Calculated properties

compound  system  method  remark  result
Ga vacancy near the interface between HfO₂ and GaN(0001)  GaN (0001) Ga-face against HfO₂, interface 1, 3.5 Å into GaN, site bonded to 4 N  DFT-HSE06  one site in one model; a metastable level; a broken-symmetry spin state; this method missed its lab check  ε_vert(0→-1) − E_VBM(GaN) 1.53 eV; ionic relaxation energy in charge state -1 after a vertical transition from charge state 0 0.56 eV; ε_vert(-1→0) − E_VBM(GaN) 0.31 eV; ionic relaxation energy in charge state 0 after a vertical transition from charge state -1 0.66 eV; mass-weighted atomic displacement on charge capture or emission, ΔQ (0/-1) 2.2 amu^½ Å
gallium vacancy near the heterointerface of pseudomorphic Al₀.₅Ga₀.₅N grown on GaN(0001)  4.2 Å into GaN from interface 2, N-face GaN (0001̄) / Al₀.₅Ga₀.₅N, 4-fold N coordination  DFT-HSE06  one site in one model; this method missed its lab check  ε_vert(-2→-3) − E_VBM(GaN) 2.94 eV; ionic relaxation energy in charge state -3 after a vertical transition from charge state -2 0.70 eV; ε_vert(-3→-2) − E_VBM(GaN) 1.70 eV; ionic relaxation energy in charge state -2 after a vertical transition from charge state -3 0.54 eV; mass-weighted atomic displacement on charge capture or emission, ΔQ (-2/-3) 1.8 amu^½ Å